Simulation summary

Compound; Space group; System; Theory; Remark; Result
tetragonal La2NiN2; I4/mmm; C dopant on a N site (C_N), 1/10 substitution; r2SCAN; doubtful: the average over energy may be far from the value at the Fermi level itself, and can even change the other way; electronic DOS in a window of about ±0.4 eV centered on the Fermi energy 0.475 states/eV per atom
triclinic LiC2HO2; P-1; -; SCAN; doubtful: the result may owe much to the strain of another method's geometry; calculated bandgap energy 3.49 eV
tetragonal Mg4In4Sn; I4/mmm; -; HSE12s; -; electronic DOS in a window of about ±0.4 eV centered on the Fermi energy 0.359 states/eV per atom
orthorhombic Sc2ZrNiAu2Al3 (010); Amm2; film thickness 6.2 Å; r2SCAN; -; surface energy per unit area 1.74 J m-2
Au3In4; I-43d; -; r2SCAN; doubtful; electronic DOS in a window of about ±0.4 eV centered on the Fermi energy 0.282 states/eV per atom
tetragonal SmCo2B2 (101); I4/mmm; film thickness 6.6 Å; PBEsol; -; net magnetization 1.20 μB per atom
tetragonal SrAgBi; P4/nmm; -; r2SCAN; -; "unit-cell edge length a 4.863 angstrom; unit-cell edge length c 7.594 angstrom; density ρ 7.479 g/cm3; mean nearest-neighbor separation 3.137 angstrom; minimum distance between any two atoms 3.031 angstrom"
cubic FeSi (110); Pm-3m; film thickness 5.8 Å; r2SCAN; -; "mean nearest-neighbor separation 2.345 angstrom; distance between the top and bottom atomic planes of the slab 3.936 angstrom; minimum distance between any two atoms 2.327 angstrom"
monoclinic Sb6S2Se2Te5; C2/m; As dopant on a Se site (As_Se), with 25% arsenic; MVS; -; "calculated largest gap near EF 0.736 eV; calculated HOMO-LUMO gap 0.000 eV"
trigonal TaMoS2Se2; P3m1; neutral Mo self-interstitial (Mo_i), 36-atom cell, μi = μi(pure element); TM; doubtful: it includes the strain energy of another functional's geometry; E_form 2.61 eV
tetragonal RbIn4I5; I4/m; -; PBEsol; -; bulk modulus B 16 GPa
cubic NbFeIrAl; F-43m; neutral Ir on the Nb site (Ir_Nb), 32-atom cell, μi = μi(pure element); PBEsol; -; E_form 1.24 eV
cubic MnRhTe (110); F-43m; film thickness 10.7 Å; HSE06; -; calculated bandgap energy 0.00 eV
monoclinic Ge3Se2Te (010); P21/m; film thickness 6.1 Å; PBEsol; -; "mean nearest-neighbor separation 2.531 angstrom; distance between the top and bottom atomic planes of the slab 4.051 angstrom; minimum distance between any two atoms 2.322 angstrom"
tetragonal ordered GaP0.5Sb0.5; I-42d; -; HSE06; -; "calculated largest gap near EF 1.603 eV; calculated HOMO-LUMO gap 1.603 eV"
monoclinic ordered VSnS0.5Se3.5; Cm; P dopant on a Se site (P_Se) (site 5 of 7), with 7.14% phosphorus; PBEsol; -; "electronic DOS in a window of about ±0.4 eV centered on the Fermi energy 0.538 states/eV per atom; near-EF spin polarization 27.43 %; total spin magnetic moment of the cell 1.425 μ_B; largest local magnetic moment (spin contribution) 0.863 μ_B"
CdSn3At8; Pm; -; rVV10; -; formation enthalpy -0.59 eV per atom
WMoSeTe3; Pmm2; neutral Te vacancy (site 3 of 3), 24-atom cell, from the pure elements; HSE06; doubtful: it includes the strain energy of another functional's geometry; E_form 2.78 eV
trigonal CoAu2In2; P3m1; -; PBEsol; doubtful; total spin magnetic moment of the cell 6.265 μ_B
Hf6Al2N; Fm-3m; neutral N vacancy, 36-atom cell, from the pure elements; HSE06; doubtful: it includes the strain energy of another functional's geometry; E_form 3.30 eV
rhombohedral Li7TaO6; R3; Fe dopant on a Li site (Fe_Li) (site 1 of 3), 1/28 substitution; SOGGA11-X; doubtful; calculated largest gap near EF 3.236 eV
Mg2Sc2Ir4B; I4/mmm; (101) surface, 18.7 Å film; PBEsol; -; electronic DOS in a window of about ±0.2 eV centered on the Fermi energy 0.259 states/eV per atom
tetragonal HoAu2 (001); I4/mmm; film thickness 4.5 Å; HSE06; -; calculated bandgap energy 0.00 eV
Ta2NbAsP2; -; (010)-oriented slab, thickness ≈ 15 Å, indexed as {10-10} in the underlying hexagonal cell, V substituted for the outermost Ta; PBEsol; -; work function φ 4.31 eV